Simulation summary

Compound; Space group; System; Method; Remark; Result
Ba5Zn4Ga; P4/mmm; -; r2SCAN meta-GGA; -; mean density of states in a window of roughly ±0.2 eV centred on EF 0.703 states/eV per atom
Mg6Ga5Al; #71; (001)-oriented surface, 6.4 Å film; SCAN+rVV10; doubtful; mean density of states in a window of roughly ±0.2 eV centred on EF 0.360 states/eV per atom
Mn2TiSe4; #8; (010)-oriented surface, 8.7 Å film; r2SCAN meta-GGA; -; "mean density of states in a window of roughly ±0.2 eV centred on EF 0.204 states/eV per atom; spin polarisation in the vicinity of the Fermi level 99.73 %; maximum spin magnetic moment on a single atom 4.502 μ_B"
NbMoN; #156; (11-20)-oriented surface, 4.6 Å film; MS0; -; mean density of states in a window of roughly ±0.2 eV centred on EF 1.006 states/eV per atom
LaRuSn; #12; (001)-oriented surface, 19.9 Å film; DFT (PBEsol); -; mean density of states in a window of roughly ±0.2 eV centred on EF 0.498 states/eV per atom
B20 NiSi; -; (001)-oriented surface, 11.2 Å film; r2SCAN+rVV10; -; mean density of states in a window of roughly ±0.2 eV centred on EF 0.317 states/eV per atom
ScAu2Si; #63; (110)-oriented surface, 11.1 Å film; optPBE-vdW; -; mean density of states in a window of roughly ±0.2 eV centred on EF 0.546 states/eV per atom
PtPd4Cu4; I4/mmm; (001) surface, 5.6 Å film; HSEsol; -; mean density of states in a window of roughly ±0.2 eV centred on EF 0.289 states/eV per atom
Pd4Ag5; I4/mmm; (001) surface, 4.0 Å film; DFT (PBEsol); doubtful; mean density of states in a window of roughly ±0.2 eV centred on EF 0.656 states/eV per atom
CoNi2Te2; Ibam; (110) surface, 10.3 Å film; HSE06 hybrid DFT; -; mean density of states in a window of roughly ±0.2 eV centred on EF 0.404 states/eV per atom
Fe3Al; #194; (10-11)-oriented surface, 9.0 Å film; r2SCAN meta-GGA; -; "mean density of states in a window of roughly ±0.2 eV centred on EF 0.504 states/eV per atom; spin polarisation in the vicinity of the Fermi level -36.17 %; maximum spin magnetic moment on a single atom 2.963 μ_B"
Y2Ni2Sn; #127; (100)-oriented surface, 10.9 Å film; r2SCAN meta-GGA; -; mean density of states in a window of roughly ±0.2 eV centred on EF 0.508 states/eV per atom
Ag5Se2S; #44; (100)-oriented surface, 4.4 Å film; HSE06 hybrid DFT; doubtful; mean density of states in a window of roughly ±0.2 eV centred on EF 0.250 states/eV per atom
Zr4C3P; #166; -; DFT (PBEsol); -; "mean density of states in a window of roughly ±0.2 eV centred on EF 0.172 states/eV per atom; isotropic shear modulus μ (Hill approximation) 145.9 GPa; Young's modulus (Voigt–Reuss–Hill average) 354.2 GPa; c11 389.3 GPa; c12 107.1 GPa; c13 123.9 GPa"
NbMo2; I4/mmm; (110) surface, 9.0 Å film; r2SCAN meta-GGA; doubtful; mean density of states in a window of roughly ±0.2 eV centred on EF 0.778 states/eV per atom
CsCl-type AlY; -; (110)-oriented surface, 7.6 Å film; r2SCAN meta-GGA; -; mean density of states in a window of roughly ±0.2 eV centred on EF 0.933 states/eV per atom
Pt3Ga; -; film, in (101) orientation,, about 9 Å thick, with Ni for the outermost Pt; EV93; -; "mean density of states in a window of roughly ±0.2 eV centred on EF 0.785 states/eV per atom; spin polarisation in the vicinity of the Fermi level -31.51 %; maximum spin magnetic moment on a single atom 0.612 μ_B"
TiCo2Al; -; film, in (100) orientation,, about 9 Å thick (on the ordered crystal's own axes), with Ga for the outermost Al; vdW-DF-C09; doubtful: the cells may be in different spin or electronic states, so their differences needn't come from the stated change; mean density of states in a window of roughly ±0.2 eV centred on EF 0.844 states/eV per atom
Y3PdZn3Ge2; P-62m; (10-10) surface, 5.9 Å film; r2SCAN+D3(BJ); -; mean density of states in a window of roughly ±0.2 eV centred on EF 0.584 states/eV per atom
LaAg2Zn; #166; -; r2SCAN+SOC; -; "mean density of states in a window of roughly ±0.2 eV centred on EF 0.699 states/eV per atom; average Fermi velocity 4.860 10⁵ m/s"
ScVFe2; #123; -; r2SCAN-L; -; mean density of states in a window of roughly ±0.2 eV centred on EF 0.540 states/eV per atom
VIr2Zn; P4/mmm; (110) surface, 5.9 Å film; r2SCAN meta-GGA; doubtful; mean density of states in a window of roughly ±0.2 eV centred on EF 0.839 states/eV per atom
BaPdZn2; #63; -; DFT (PBEsol); -; "mean density of states in a window of roughly ±0.2 eV centred on EF 0.457 states/eV per atom; isotropic shear modulus μ (Hill approximation) 21.01 GPa; Young's modulus (Voigt–Reuss–Hill average) 55.13 GPa; Hill-averaged Poisson ratio 0.312; longitudinal sound velocity vl (polycrystalline) 3.333 km s⁻¹; vt (polycrystal) 1.743 km s⁻¹"
Zr2Ge; -; (100) film, about 10 Å thick, with Ti for the outermost Zr; DFT (PBEsol); -; "mean density of states in a window of roughly ±0.2 eV centred on EF 1.131 states/eV per atom; spin polarisation in the vicinity of the Fermi level 3.96 %; maximum spin magnetic moment on a single atom 0.374 μ_B"
MnSnSe4; #12; isolated sheet, 1 layer; rVV10; -; "mean density of states in a window of roughly ±0.2 eV centred on EF 0.235 states/eV per atom; spin polarisation in the vicinity of the Fermi level -4.73 %; maximum spin magnetic moment on a single atom 2.924 μ_B"
UFe2Si2; #139; (100)-oriented surface, 3.9 Å film; DFT (PBEsol); doubtful; mean density of states in a window of roughly ±0.2 eV centred on EF 0.711 states/eV per atom
YMnC2; P63/mmc; (11-20) surface, 8.4 Å film; HISS; -; "mean density of states in a window of roughly ±0.2 eV centred on EF 0.256 states/eV per atom; spin polarisation in the vicinity of the Fermi level -27.38 %"
Ir3Rh2; #139; (110)-oriented surface, 5.7 Å film; vdW-DF; -; mean density of states in a window of roughly ±0.2 eV centred on EF 1.417 states/eV per atom
VPt; #123; (110)-oriented surface, 13.2 Å film; WC; -; mean density of states in a window of roughly ±0.2 eV centred on EF 1.000 states/eV per atom
SrZn3; Pmmn; (100) surface, 8.6 Å film; HISS; -; mean density of states in a window of roughly ±0.2 eV centred on EF 0.425 states/eV per atom